{"formula": "neutral Ti–O bond hydrolysis in Ti(OH)3–OTi(OH)3 (TiO2 cluster model) in water", "case": "3 extra explicit H2O, pure water, hydrolysis reaction", "xc": "ωB97M-V/SMD//B3LYP-D4", "remark": "this method missed its lab check; the metal has fewer neighbors than in many solids, so may react far more easily than its film; the metal may hold too few waters; ωB97M-V's barriers on metals are below measured ones; forms with a further bridge, which can be much lower, were left out", "Gibbs free energy barrier at 25 °C (largest rise from the reactants or any preceding minimum) [kJ mol⁻¹]": 42.1, "log10 of the Eyring rate constant per bond (s⁻¹) in pure water at 25 °C": 5.4}
{"formula": "the aqueous cleavage of the In-O bond of InCl2(H2O)-OIn(OH)2(H2O) (a cluster model of In2O3) by HF with H3O⁺", "case": "3 further explicit waters, etchant at 1 mol/L, its parts already together, a path on which the metal first binds the new group", "xc": "r2SCAN-D4/SMD//B3LYP-D4", "remark": "this method missed its lab check; the metal has fewer neighbors than in many solids, so may react far more easily than its film; the metal may hold too few waters; ωB97M-V's barriers on metals are below measured ones; forms with a further bridge, which can be much lower, were left out", "Gibbs free energy barrier at 25 °C (largest rise from the reactants or any preceding minimum) [kJ mol⁻¹]": 40.4, "log10(k_Eyring/s⁻¹) per bond at 25 °C with 1 mol/L pre-associated etchant": 5.7}
{"formula": "wet-etch cleavage of the Si-O bond of Si(C6H5)(OH)2-OSiH3 by OH⁻ in water (cluster stand-in for a low-k film or silane monolayer)", "case": "explicit solvation by 3 further H2O, 1 mol dm⁻³ etchant, by an associative mechanism", "xc": "PBE0-D3(BJ)/SMD//B3LYP-D4", "remark": "this method missed its lab check", "Gibbs free energy barrier at 25 °C (largest rise from the reactants or any preceding minimum) [kJ mol⁻¹]": 49.8, "log10 of the per-bond transition state theory rate in s⁻¹ at 25 °C in 1 M etchant": 4.1}
{"formula": "joint attack of HF and H3O⁺ on Si(OH)3-OTi(OH)3 (a cluster representing titanium silicate) that breaks the Si–O bond in water", "case": "3 extra explicit H2O, [preassociated etchant] = 1 M, associative mechanism", "xc": "LC-ωPBE-D3(BJ)/SMD//B3LYP-D4", "remark": "this method missed its lab check; the metal has fewer neighbors than in many solids, so may react far more easily than its film; the metal may hold too few waters; forms with a further bridge, which can be much lower, were left out", "Gibbs free energy barrier at 25 °C (largest rise from the reactants or any preceding minimum) [kJ mol⁻¹]": 33.8, "log10(k_Eyring/s⁻¹) per bond at 25 °C with 1 mol/L pre-associated etchant": 6.9}
{"formula": "the aqueous cleavage of the Si-C bond of Si(OH)3-CF3 (a cluster model of a low-k film, as made or after a plasma) by water", "case": "3 further explicit waters, in pure water, an alternative to the lowest path found, associative path", "xc": "r2SCAN-D4/SMD//B3LYP-D4", "remark": "this method missed its lab check", "Gibbs free energy barrier at 25 °C (largest rise from the reactants or any preceding minimum) [kJ mol⁻¹]": 90.2}
{"formula": "the aqueous cleavage of the Si-Si bond of Si(SiH3)(SnH3)(OH)-SiH3 (a cluster model of SiGeSn) by HF2⁻", "case": "3 further explicit waters, etchant at 1 mol/L, associative path", "xc": "LC-ωPBE-D3(BJ)/SMD//B3LYP-D4", "remark": "this method missed its lab check", "Gibbs free energy barrier at 25 °C (largest rise from the reactants or any preceding minimum) [kJ mol⁻¹]": 91.0, "log10 of the per-bond transition state theory rate in s⁻¹ at 25 °C in 1 M etchant": -3.1}
{"formula": "the aqueous cleavage of the Si-N bond of SiF3-N(CH3)SiH3 (a cluster model of SiCN) by H3PO4", "case": "3 further explicit waters, etchant at 1 mol/L, an alternative to the lowest path found, associative path", "xc": "LC-ωPBE-D3(BJ)/SMD//B3LYP-D4", "remark": "this method missed its lab check; rough, as a constrained structure stands in for a saddle; ωB97M-V's Si-N barriers are far below those from measured etch rates", "Gibbs free energy barrier at 25 °C (largest rise from the reactants or any preceding minimum) [kJ mol⁻¹]": 53.7}
{"formula": "aqueous reaction in which water splits the Si-O bond of the Sn-silicate cluster SiF3-OSn(OH)3", "case": "+3 explicit H2O, pure H2O, associative", "xc": "LC-ωPBE-D3(BJ)/SMD//B3LYP-D4", "remark": "this method missed its lab check; the metal has fewer neighbors than in many solids, so may react far more easily than its film; the metal may hold too few waters; forms with a further bridge, which can be much lower, were left out", "Gibbs free energy barrier at 25 °C (largest rise from the reactants or any preceding minimum) [kJ mol⁻¹]": 34.1, "log10 of the Eyring rate constant per bond (s⁻¹) in pure water at 25 °C": 6.8}
{"formula": "cluster-model (Si10, H-capped, (100)-like) edge Si(OH)2-Si bond under oxidation by H2O2 with F⁻ in aqueous solution", "case": "+3 explicit H2O, [preassociated etchant] = 1 M, stepwise oxidation", "xc": "LC-ωPBE-D3(BJ)/SMD//B3LYP-D4", "remark": "this method missed its lab check", "Gibbs free energy barrier at 25 °C (largest rise from the reactants or any preceding minimum) [kJ mol⁻¹]": 108.5, "log10(k_Eyring/s⁻¹) per bond at 25 °C with 1 mol/L pre-associated etchant": -6.2}
{"formula": "neutral hydrolysis of the Si–C bond of the SiC or SiCO model cluster SiF3-CH2Si(OH)3 in water", "case": "alternative associative route rather than the lowest found, in neat water with 3 additional explicit waters", "xc": "PBE0-D3(BJ)/SMD//B3LYP-D4", "remark": "this method missed its lab check", "Gibbs free energy barrier at 25 °C (largest rise from the reactants or any preceding minimum) [kJ mol⁻¹]": 148.0}
{"formula": "aqueous HF2⁻ attack on the Si-H bond of the silicon native oxide model cluster Si(OSiH3)2(SiH3)-H in the presence of NH4⁺", "case": "3 extra explicit H2O, [preassociated etchant] = 1 M, associative mechanism", "xc": "ωB97M-V/SMD//B3LYP-D4", "remark": "this method missed its lab check", "Gibbs free energy barrier at 25 °C (largest rise from the reactants or any preceding minimum) [kJ mol⁻¹]": 62.3, "log10(k_Eyring/s⁻¹) per bond at 25 °C with 1 mol/L pre-associated etchant": 1.9}
{"formula": "the aqueous cleavage of the Si-N bond of Si(OH)3-NHSiH3 (a cluster model of silicon nitride) by water", "case": "1 further explicit water, in pure water, associative path", "xc": "DLPNO-CCSD(T)/CBS//B3LYP-D4 plus ωB97M-V/SMD solvation", "remark": "this method missed its lab check; ωB97M-V's Si-N barriers are far below those from measured etch rates", "Gibbs free energy barrier at 25 °C (largest rise from the reactants or any preceding minimum) [kJ mol⁻¹]": 109.0, "log10 of the Eyring rate constant per bond (s⁻¹) in pure water at 25 °C": -6.3}
{"formula": "etch reaction of GeH2(OH)-GeH3 with NH4⁺/HF2⁻ (germanium cluster model, Ge-Ge bond breaking, aqueous)", "case": "3 more waters included explicitly, 1 mol dm⁻³ etchant with its components already associated, proceeds directly with no adduct", "xc": "LC-ωPBE-D3(BJ)/SMD//B3LYP-D4", "remark": "this method missed its lab check; ωB97M-V's barriers for Ge and SiGe are far above those from measured etch rates", "Gibbs free energy barrier at 25 °C (largest rise from the reactants or any preceding minimum) [kJ mol⁻¹]": 148.5, "log10(k_Eyring/s⁻¹) per bond at 25 °C with 1 mol/L pre-associated etchant": -13.2}
{"formula": "the aqueous cleavage of the Si-O bond of Si(OH)3-OSi(OH)3 (a cluster model of SiO2) by H3PO4", "case": "4 further explicit waters, etchant at 1 mol/L, an alternative to the lowest path found, associative path", "xc": "ωB97M-V/SMD//B3LYP-D4", "remark": "this method missed its lab check", "Gibbs free energy barrier at 25 °C (largest rise from the reactants or any preceding minimum) [kJ mol⁻¹]": 75.7}
{"formula": "acid hydrolysis of the Si–O bond in the SiO2 cluster model SiF3-OSi(OH)3 by aqueous H3O⁺", "case": "with 1 more explicit water and 1 M etchant, adduct-forming associative path", "xc": "PBE0-D3(BJ)/SMD//B3LYP-D4", "remark": "this method missed its lab check; a lower path may exist; with so few waters the barrier may be far off", "Gibbs free energy barrier at 25 °C (largest rise from the reactants or any preceding minimum) [kJ mol⁻¹]": 106.5, "log10 of the per-bond transition state theory rate in s⁻¹ at 25 °C in 1 M etchant": -5.9}
{"formula": "Ge(OH)3-GeH3 as a germanium cluster model, Ge-Ge bond oxidized by H2O2(aq) with F⁻(aq)", "case": "+3 explicit H2O, [preassociated etchant] = 1 M, stepwise oxidation", "xc": "r2SCAN-D4/SMD//B3LYP-D4", "remark": "this method missed its lab check; ωB97M-V's barriers for Ge and SiGe are far above those from measured etch rates", "Gibbs free energy barrier at 25 °C (largest rise from the reactants or any preceding minimum) [kJ mol⁻¹]": 60.8, "log10(k_Eyring/s⁻¹) per bond at 25 °C with 1 mol/L pre-associated etchant": 2.1}
{"formula": "cleavage of the Si–O bond in Si(CH3)(OH)2-OSiH3, a molecular model of low-k organosilicate glass, by the OH⁻ ion in water", "case": "explicit solvation by 4 further H2O, 1 mol dm⁻³ etchant, by an associative mechanism", "xc": "LC-ωPBE-D3(BJ)/SMD//B3LYP-D4", "remark": "this method missed its lab check", "Gibbs free energy barrier at 25 °C (largest rise from the reactants or any preceding minimum) [kJ mol⁻¹]": 68.2, "log10 of the per-bond transition state theory rate in s⁻¹ at 25 °C in 1 M etchant": 0.8}
{"formula": "aqueous etch step in which H3PO4 breaks the Si-O bond of the Sn-silicate cluster SiF3-OSn(OH)3", "case": "3 extra explicit H2O, [etchant] = 1 M, associative alternative to the lowest pathway found", "xc": "ωB97M-V/C-PCM//B3LYP-D4", "remark": "this method missed its lab check; the metal has fewer neighbors than in many solids, so may react far more easily than its film; the metal may hold too few waters; forms with a further bridge, which can be much lower, were left out", "Gibbs free energy barrier at 25 °C (largest rise from the reactants or any preceding minimum) [kJ mol⁻¹]": 63.5}
{"formula": "aqueous cleavage of the Si-Si bond of Si(OH)3-SiH2PH2 (a cluster model of phosphorus-doped silicon) by water", "case": "+3 explicit H2O, pure H2O, associative", "xc": "DLPNO-CCSD(T)/CBS//B3LYP-D4 plus ωB97M-V/SMD solvation", "remark": "this method missed its lab check", "Gibbs free energy barrier at 25 °C (largest rise from the reactants or any preceding minimum) [kJ mol⁻¹]": 107.7, "log10 of the Eyring rate constant per bond (s⁻¹) in pure water at 25 °C": -6.1}
{"formula": "aqueous-phase reaction of HF with SiF3-SiH2F (Si cluster model) that breaks the Si-Si bond", "case": "3 extra explicit H2O, [etchant] = 1 M, associative alternative to the lowest pathway found", "xc": "DLPNO-CCSD(T)/CBS//B3LYP-D4 plus ωB97M-V/SMD solvation", "remark": "this method missed its lab check", "Gibbs free energy barrier at 25 °C (largest rise from the reactants or any preceding minimum) [kJ mol⁻¹]": 122.0}
{"formula": "scission of the Zn-O linkage in Zn(OH)(H2O)2-OZn(OH)(H2O)2, a cluster model for an oxide containing In, Ga, Zn or Sn such as IGZO or ITO, by H2C2O4 in water", "case": "3 added explicit waters, c(etchant) = 1 mol/L, via initial addition of the new group to the metal", "xc": "PBE0-D3(BJ)/SMD//B3LYP-D4", "remark": "this method missed its lab check; the metal has fewer neighbors than in many solids, so may react far more easily than its film; the metal may hold too few waters; ωB97M-V's barriers on metals are below measured ones; forms with a further bridge, which can be much lower, were left out", "Gibbs free energy barrier at 25 °C (largest rise from the reactants or any preceding minimum) [kJ mol⁻¹]": 23.9, "log10 of the per-bond transition state theory rate in s⁻¹ at 25 °C in 1 M etchant": 8.6}
{"formula": "the aqueous cleavage of the Si-Si bond of Si(SiH3)F2-SiH3 (a cluster model of silicon) by OH⁻", "case": "6 further explicit waters, etchant at 1 mol/L, associative path", "xc": "PBE0-D3(BJ)/SMD//B3LYP-D4", "remark": "this method missed its lab check; the vibrations don't confirm a saddle", "Gibbs free energy barrier at 25 °C (largest rise from the reactants or any preceding minimum) [kJ mol⁻¹]": 37.2, "log10 of the per-bond transition state theory rate in s⁻¹ at 25 °C in 1 M etchant": 6.3}
{"formula": "the aqueous cleavage of the Si-N bond of Si(OH)F2-NHSiH3 (a cluster model of silicon nitride) by HF2⁻ with NH4⁺", "case": "3 further explicit waters, etchant at 1 mol/L, its parts already together, associative path", "xc": "ωB97M-V/SMD//B3LYP-D4", "remark": "this method missed its lab check; ωB97M-V's Si-N barriers are far below those from measured etch rates", "Gibbs free energy barrier at 25 °C (largest rise from the reactants or any preceding minimum) [kJ mol⁻¹]": 26.8, "log10(k_Eyring/s⁻¹) per bond at 25 °C with 1 mol/L pre-associated etchant": 8.1}
{"formula": "two-HF cleavage of the Si–C bond of Si(OH)2F–CH2SiH3 in aqueous solution, a cluster model of either SiC or SiCO", "case": "3 extra explicit H2O, [preassociated etchant] = 1 M, associative mechanism", "xc": "LC-ωPBE-D3(BJ)/SMD//B3LYP-D4", "remark": "this method missed its lab check; B3LYP-D4 and ωB97M-V disagree, so the saddle may be misplaced", "Gibbs free energy barrier at 25 °C (largest rise from the reactants or any preceding minimum) [kJ mol⁻¹]": 144.7, "log10(k_Eyring/s⁻¹) per bond at 25 °C with 1 mol/L pre-associated etchant": -12.6}